Simulation summary

Q: What does r2SCAN meta-GGA give for the (10-10) surface plane of Mg6Ir2Ag (space group No. 164) (7.9 Å thin film) (remark: doubtful)?
A: The density of states within about 0.2 eV of the Fermi energy is 0.401 states/eV per atom.

Task: estimate the TASK result for TiPtAu (space group No. 107).
Answer: density of states within about 0.2 eV of the Fermi energy 0.399 states/eV per atom and average Fermi velocity 4.811 10⁵ m/s

Q: What does r2SCAN meta-GGA give for Ca substituting for W in WRh3 (space group P63/mmc) (1 in 6)?
A: The density of states within about 0.4 eV of the Fermi energy is 0.673 states/eV per atom.

Q: What does HISS give for a (100) thin film of BaZnAl3 (~13 Å thick, outermost Zn replaced by Mg)?
A: The WF is 3.59 eV.